We ran r2SCAN on Cs2EuO2 [Pbcn, no. 60] and found that its ΔHf is -1.84 eV per atom.
When Ag2CrNi [I4/mmm, no. 139] is calculated with r2SCAN, the net spin moment is 0.00 Bohr magnetons per atom.
When Sc3Co3Ge2As [P-62m] is calculated with PBEsol, the K0 is 148 GPa.
When the (11-20) surface of NbFe2 [P6222] is calculated with r²SCAN+rVV10, the vacuum work function is 4.02 eV.